Calculated properties

crystal; case; theory; remark; segregation energy, E(Si at this site) − E(Si at slab center) [eV per Si]
slab model of the orthorhombic Pca21 HfO₂ (111) surface (free-standing, 6 cation layers); polar axis along c, 1×2 supercell (90 Å²) with 2 OH⁻ adsorbed on the positive surface and 2 H⁺ on the negative, 1 Si substituting for Hf in the positive surface's outermost cation layer; r2SCAN+rVV10; this method missed its lab check; -1.678
free-standing (001) slab of monoclinic (P21/c) Hf₀.₅Zr₀.₅O₂ with 6 cation layers; Hf and Zr in alternate planes, 2×1 cell, bare, doped with 1 Si for Hf per 53 Å² cell, dopants in the outermost cation layer at the face with the lower vacuum level before doping; r2SCAN+rVV10; "this method missed its lab check; includes a lasting rearrangement of the host"; -1.531